formula	case	functional	remark	result
a-Al₂O₃ with an OH site density of 7.2 sites/nm²	reaction O-[C2H6ClSi]* + MoO2Cl2 → O-MoOCl2(O[C2H6ClSi])* at a full inhibitor layer of dichlorodimethylsilane (bound by SiMe2Cl2 + H* → SiC2H6Cl* + HCl; 3.6 per nm²), less one molecule per cell,, cell footprint 1.11 nm², gas pressure set to 10 Pa	transition-state theory on optB88-vdW//r²SCAN+rVV10	not checked against measurements; one patch of a glass that a learned potential made; the slab has a lower form; with estimated vibrations	Arrhenius activation energy of the reaction from the adsorbed state (400 °C) 0.92 eV; log10 of the rate constant of the reaction from the adsorbed state in s⁻¹ (400 °C) 4.5; log10 of the reverse rate constant in s⁻¹ (400 °C) 3.1; log10 of the forward rate per site in s⁻¹, ignoring the reverse reaction (400 °C) -2.8
amorphous Si3N4 with 4.3 NH2 and 4.3 NH per nm²	reaction N-H* + Hf(MeCp)2Me2 → N-Hf(MeCp)2Me* + CH4 (Hf(MeCp)2Me2 = dimethylbis(methylcyclopentadienyl)hafnium) at a full inhibitor layer of acetylacetone (enol) (bound by Hacac + NH2* → C5H7O2* + NH3; 3.4 per nm²), less one molecule per cell,, 1.16 nm² cell, gas at 10 Pa	transition-state theory on HSE06-D3(BJ)//r²SCAN+rVV10	not checked against measurements; its edge-sharing tetrahedra may be unusually reactive; one patch of a glass that a learned potential made; the slab has a lower form; with estimated vibrations	Arrhenius activation energy of the reaction from the adsorbed state (250 °C) 2.65 eV; log10 of the rate constant of the reaction from the adsorbed state in s⁻¹ (250 °C) -14.2; log10 of the reaction probability per collision (250 °C) -24.7
a-SiO₂ with an OH site density of 4.1 sites/nm²	reaction O-H* + Ru(EtCp)2 → O-Ru(EtCp)* + EtCpH (Ru(EtCp)2 = bis(ethylcyclopentadienyl)ruthenium) at a full inhibitor layer of HCOOH (bound by HCOOH + OH* → CHO2* + H2O; 4.1 per nm²), less one molecule per cell,, cell footprint 1.45 nm², gas pressure set to 10 Pa	transition-state theory on rev-vdW-DF2//r²SCAN+rVV10	not checked against measurements; from a constrained structure, not a true saddle; one patch of a glass that a learned potential made; the slab has a lower form; with estimated vibrations	Arrhenius activation energy of the reaction from the adsorbed state (250 °C) 2.81 eV; log10 of the rate constant of the reaction from the adsorbed state in s⁻¹ (250 °C) -16.0; log10 of the reverse rate constant in s⁻¹ (250 °C) 6.9; log10 of the reaction probability per collision (250 °C) -28.1
W (110), bare	reaction Hf(NEtMe)4 → C12H31HfN4* + H* (by C-H scission; Hf(NEtMe)4 = tetrakis(ethylmethylamido)hafnium) at a full inhibitor layer of 3-hexyne (bound by hexyne → C6H9* + ½ H2; 3.4 per nm²), less one molecule per cell,, cell footprint 1.48 nm², gas pressure set to 10 Pa	transition-state theory on optB88-vdW//r²SCAN+rVV10	not checked against measurements; with estimated vibrations	Arrhenius activation energy of the reaction from the adsorbed state (250 °C) 0.71 eV; log10 of the rate constant of the reaction from the adsorbed state in s⁻¹ (250 °C) 2.6; log10 of the reverse rate constant in s⁻¹ (250 °C) 1.1; log10 of the reaction probability per collision (250 °C) -7.1
Mo (110), bare	reaction IiPr → C9H15N2* + H* (by C-H scission; IiPr = 1,3-diisopropylimidazol-2-ylidene), cell footprint 1.12 nm², gas pressure set to 10 Pa	transition-state theory on rev-vdW-DF2//r²SCAN+rVV10	this method missed its lab check on sticking probabilities	Arrhenius activation energy of the reaction from the adsorbed state (250 °C) 0.58 eV; log10 of the rate constant of the reaction from the adsorbed state in s⁻¹ (250 °C) 6.7; log10 of the reverse rate constant in s⁻¹ (250 °C) 2.6; log10 of the reaction probability per collision (250 °C) 0.0
a-HfO₂ with an OH site density of 6.7 sites/nm²	reaction Ru(tmm)(CO)3 → Ru(tmm)(CO)2* + CO (Ru(tmm)(CO)3 = tricarbonyl(trimethylenemethane)ruthenium) at a full inhibitor layer of bis(dimethylamino)dimethylsilane (bound by SiMe2(NMe2)2 + H* → SiC4H12N* + C2H7N; 1.7 per nm²), less one molecule per cell,, cell footprint 1.19 nm², gas pressure set to 10 Pa	transition-state theory on optB88-vdW//r²SCAN+rVV10	not checked against measurements; a spectator ligand has slipped on or left its metal; one patch of a glass that a learned potential made; with estimated vibrations	Arrhenius activation energy of the reaction from the adsorbed state (250 °C) 1.72 eV; log10 of the rate constant of the reaction from the adsorbed state in s⁻¹ (250 °C) -3.4; log10 of the reverse rate constant in s⁻¹ (250 °C) 5.4; log10 of the reaction probability per collision (250 °C) -10.6
Cu (111), bare	reaction HCOOH → O2CH* + H* (by O-H scission), cell footprint 0.88 nm², gas pressure set to 10 Pa	transition-state theory on optB88-vdW//r²SCAN+rVV10	r2SCAN+rVV10 missed its lab check on sticking probabilities	Arrhenius activation energy of the reaction from the adsorbed state (250 °C) 0.47 eV; log10 of the rate constant of the reaction from the adsorbed state in s⁻¹ (250 °C) 8.3; log10 of the reverse rate constant in s⁻¹ (250 °C) 5.0; log10 of the reaction probability per collision (250 °C) -4.1
bare Ru(0001)	reaction Ru(tmm)(CO)3 → Ru(tmm)(CO)2* + CO* (Ru(tmm)(CO)3 = tricarbonyl(trimethylenemethane)ruthenium) at a full inhibitor layer of pentanenitrile (bound by BuCN → C5H8N* + ½ H2; 2.5 per nm²), 1.57 nm² cell, gas at 10 Pa	transition-state theory on r²SCAN+rVV10	not checked against measurements; from a constrained structure, not a true saddle; the inhibitors move aside, over an unknown barrier; the top may be a constrained point on the way into the layer; with estimated vibrations	Arrhenius activation energy of the reaction from the adsorbed state (250 °C) 0.76 eV; log10 of the prefactor of the reaction from the adsorbed state in s⁻¹ (250 °C) 12.8; log10 of the rate constant of the reaction from the adsorbed state in s⁻¹ (250 °C) 5.5; log10 of the reverse rate constant in s⁻¹ (250 °C) 1.9; log10 of the forward rate per site in s⁻¹, ignoring the reverse reaction (250 °C) -2.0
Si(100) (2×1) reconstructed surface with every dimer atom capped by one H	reaction SiH4 → SiH3* + H* (opening one of the surface's Si-Si bonds), cell footprint 1.18 nm², gas pressure set to 10 Pa	transition-state theory on rev-vdW-DF2//r²SCAN+rVV10	this method missed its lab check on sticking probabilities	Arrhenius activation energy of the reaction from the adsorbed state (250 °C) 2.21 eV; log10 of the rate constant of the reaction from the adsorbed state in s⁻¹ (250 °C) -9.1; log10 of the reverse rate constant in s⁻¹ (250 °C) -8.4; log10 of the reaction probability per collision (250 °C) -22.1
clean TiN(100)	reaction [C4H10O3P]* + Ru(PhEt)(Et-chd) → [C4H10O3P]Ru(PhEt)* + Et-chd (Ru(PhEt)(Et-chd) = (1-ethyl-1,4-cyclohexadiene)(ethylbenzene)ruthenium) at a full inhibitor layer of butylphosphonic acid (bound by BuPO3H2 → PC4H10O3* + ½ H2; 5.6 per nm²), less one molecule per cell,, cell footprint 1.78 nm², gas pressure set to 10 Pa	transition-state theory on optB88-vdW//r²SCAN+rVV10	not checked against measurements; from a constrained structure, not a true saddle; its electronic state is in doubt; with estimated vibrations	Arrhenius activation energy of the reaction from the adsorbed state (250 °C) 5.67 eV; log10 of the rate constant of the reaction from the adsorbed state in s⁻¹ (250 °C) -40.7
a-Si₂N₂O with NH₂, OH and NH surface densities of 1.7, 3.4 and 3.4 nm⁻²	reaction N-H* + Ge2H6 → N-GeH3* + GeH4, cell footprint 1.18 nm², gas pressure set to 10 Pa	transition-state theory on HSE06-D3(BJ)//r²SCAN+rVV10	r2SCAN+rVV10 missed its lab check on sticking probabilities; a higher saddle may lie on the way; an approximate top, which may be no true saddle; its edge-sharing tetrahedra may be unusually reactive; one patch of a glass that a learned potential made; the slab has a lower form; with estimated vibrations	Arrhenius activation energy of the reaction from the adsorbed state (250 °C) 1.75 eV; log10 of the rate constant of the reaction from the adsorbed state in s⁻¹ (250 °C) -5.0; log10 of the reverse rate constant in s⁻¹ (250 °C) -0.4; log10 of the reaction probability per collision (250 °C) -16.2
a-TiO₂ with an OH site density of 4.1 sites/nm²	reaction O-H* + MoO2Cl2 → O-MoO2Cl* + HCl at a full inhibitor layer of bis(dimethylamino)dimethylsilane (bound by SiMe2(NMe2)2 + H* → SiC4H12N* + C2H7N; 2.0 per nm²), less one molecule per cell,, cell footprint 1.46 nm², gas pressure set to 10 Pa	transition-state theory on optB88-vdW//r²SCAN+rVV10	not checked against measurements; one patch of a glass that a learned potential made; with estimated vibrations	Arrhenius activation energy of the reaction from the adsorbed state (400 °C) 0.81 eV; log10 of the rate constant of the reaction from the adsorbed state in s⁻¹ (400 °C) 7.1; log10 of the reverse rate constant in s⁻¹ (400 °C) 8.8; Arrhenius activation energy of desorption of the gaseous product (400 °C) 0.30 eV; log10 of the rate constant of desorption of the gaseous product in s⁻¹ (400 °C) 12.7; log10 of the reaction probability per collision (400 °C) -2.6